{"compound": "NiCaH3", "space_group": "R-3m, #166", "system": "Ti_Ca, 1 in 7", "method": "PBEsol", "lattice parameter a [Å]": 4.871, "lattice parameter c [Å]": 5.967, "mean distance between the dopant and its 12 nearest neighbours [Å]": 2.305, "per-atom volume change ΔV/V0 [%]": -3.015}
{"compound": "Nb2TaHf3N6", "space_group": "P3m1, #156", "method": "r2SCAN", "DOS near EF (about ±0.4 eV) [states/eV per atom]": 0.288}